DFT results

At the r²SCAN+rVV10 level, substitutional C on the N site at the 180° domain wall lying in the (21-30) plane of wurtzite AlN (an IDB* with a kink every 2½ cells, whose step moves those kinks, at +4% biaxial strain across the polar axis, charge -1, one defect per 83 Å² of wall) (remark: not checked against measurements) shows a barrier to domain-wall motion in the defect-free reference, same wall area of 0.665 eV.

According to DD-PBE0 on HSE06 geometries, the B_Si-V_Si associate in silicon (charge 0, spin 1/2, about Cs symmetry, nucleus: Si with 4 Si at 2.36 Å, 5.9 Å from the atom with the most spin, mean of 2 alike) (remark: the isotropic part lacks core polarization) has an isotropic ²⁹Si hyperfine parameter A_iso of -12.0 MHz and an axial spin-dipolar term b of the ²⁹Si A-tensor (A∥ = a_iso + 2b) of -2.08 MHz.

According to harmonic transition-state theory on optB88-vdW//rev-vdW-DF2, the reaction SiHCl3* → SiCl3* + H* on Ni(111) (remark: the same calculation in rev-vdW-DF2 missed its lab check on barriers; the path may rise further; it probably has a faster way to split; only an estimate, as no saddle converged; further bonds break past the saddle) has a log10 kf(200 °C) in s⁻¹ of 9.4, a log10 kf(300 °C) in s⁻¹ of 9.9, a log10 kf(400 °C) in s⁻¹ of 10.2, a log10 kb (s⁻¹ per site, unit coverages) at 300 °C of -1.7 and a log10 of the reaction probability per incident gas molecule at 300 °C of -1.5.

At the r²SCAN ΔSCF on HSE06 geometries level, an O atom (bonded to 2 Si at 1.65 Å with an angle of 129°; 2.7 Å from the defect's centre; 1.0 Å into the Si from the interface) at a Si dangling bond (backed by three Si, a centre of the Pb family) with added OH (charge 0; 0.3 Å into the Si from the interface) in a stack of SiO2/Si(001) (model 3) (remark: atoms' shifts narrowly missed their lab check; one small model of the interface; includes a wider rearrangement of the stack; atoms move off their sites; includes this model's interface dipole) shows a ΔBE(O 1s) vs. the interior mean of defect-free amorphous SiO2 of -1.15 eV.